Simulation summary

Calculations on chlorine incorporated in place of oxygen in an amorphous In-Zn-O network (In-to-Zn ratio of 1 to 3) with HSE06 (remark: a learned potential made the glass; not checked against measurements; a lower hop is often missed; one hop doesn't show how mobile it is) yield a standard deviation across sites of the lowest single-hop activation energy of Cl, charge +1 of 0.84 eV.